crystal	space group	system	theory	remark	wavenumber of the lowest-lying optical phonon at the Brillouin zone centre (negative if imaginary) [cm^-1]
ordered Zn₀.₅Cd₀.₅Se₀.₂₅Te₀.₇₅	C2, no. 5	-	PBEsol	-	42.22
InBPSb	P2₁/m, no. 11	-	r2SCAN	doubtful: it relaxed to a cell whose proportions differ from the given one's by over 8%	-53.91
ordered Mg₀.₂Cd₀.₈O	I-4, no. 82	-2.25% uniaxial strain parallel to [001]	PBEsol	-	77.44
CaCuIn₂	Cmcm, no. 63	-	PET-OMat-S (machine-learned potential)	-	63.57